crystal	method	remark	reaction threshold energy from thermochemistry at 0 K [eV]
gas-phase dissociative ionization e⁻ + TiPh(OMe)3 → TiPh(OMe)2⁺ (rearranged) + OCH3 + 2 e⁻	r2SCAN-D4//ωB97X-D3(BJ)	not checked against measurements	10.39
gas-phase dissociative electron attachment e⁻ + VH(OEt)3 → V(OEt)3⁻ + H	ωB97M-V//ωB97X-D3(BJ)	not checked against measurements	1.26
gas-phase ion-pair formation e⁻ + Mo(CO)(NH3) → Mo(NH3)⁻ (as loosely held pieces) + CO⁺ + e⁻	ωB97M-V//ωB97X-D3(BJ)	not checked against measurements	14.79
the gas-phase dissociative ionization e⁻ + Zr(NCO)(NMe2)3 → Zr(NCO)(NMe2)2 + NMe2⁺ (rearranged) + 2 e⁻	r2SCAN-D4//ωB97X-D3(BJ)	not checked against measurements	9.61
the gas-phase dissociative ionization e⁻ + Hf(EtCp)(NMe2)3 → Hf(EtCp)(NMe2)2 + NMe2⁺ (rearranged) + 2 e⁻	r2SCAN-D4//ωB97X-D3(BJ)	not checked against measurements	9.61
the gas-phase ion-pair formation e⁻ + LaEt2(OH) → LaEt2⁺ + OH⁻ + e⁻	PBE0-D3(BJ)//ωB97X-D3(BJ)	not checked against measurements	8.23
the gas-phase dissociative electron attachment e⁻ + MnCp(CO)2(PH3) → MnCp(CO)(PH3)⁻ + CO	r2SCAN-D4//ωB97X-D3(BJ)	not checked against measurements; the double hybrid and the other functionals disagree	1.49
gas-phase dissociative ionization e⁻ + La(vinyl)3 → La(vinyl)2⁺ + C2H3 + 2 e⁻	B2GP-PLYP-D3(BJ)//ωB97X-D3(BJ)	not checked against measurements	8.16
gas-phase dissociative attachment (e + HfF4(AsH3) → F + HfF3(AsH3)⁻, anion made up of weakly associated fragments)	CCSD(T)//ωB97X-D3(BJ)	not checked against measurements	5.79
EI fragmentation WF4(NH2) + e⁻ → [NH2]⁺ + WF4 + 2e⁻ (gas phase)	CCSD(T)//ωB97X-D3(BJ)	not checked against measurements	14.67
gas-phase dissociative electron attachment e⁻ + CrO2(OH)(OiPr) → CrO(OH)(OiPr)⁻ + O	PBE0-D3(BJ)//ωB97X-D3(BJ)	not checked against measurements; the double hybrid and the other functionals disagree	2.45
the gas-phase dissociative electron attachment e⁻ + TeCl(NEt2) → Te(NEt2) + Cl⁻	B2GP-PLYP-D3(BJ)//ωB97X-D3(BJ)	not checked against measurements	-0.85
the gas-phase dissociative electron attachment e⁻ + Mg(EtCp)F → Mg(EtCp) + F⁻	PBE0-D3(BJ)//ωB97X-D3(BJ)	not checked against measurements	2.65
gas-phase ion-pair dissociation e⁻ + TiF4(C2H4) → TiF3(C2H4)⁺ + F⁻ + e⁻	CCSD(T)//ωB97X-D3(BJ)	not checked against measurements; some of this molecule's thresholds have a large triples correction	9.81
the gas-phase dissociative electron attachment e⁻ + SeH(NiPr2) → SeH⁻ + NiPr2	B2GP-PLYP-D3(BJ)//ωB97X-D3(BJ)	not checked against measurements	-0.14
gas-phase dissociative electron attachment e⁻ + BMe2(NiPr2) → BMe2 + NiPr2⁻	B2GP-PLYP-D3(BJ)//ωB97X-D3(BJ)	not checked against measurements	4.32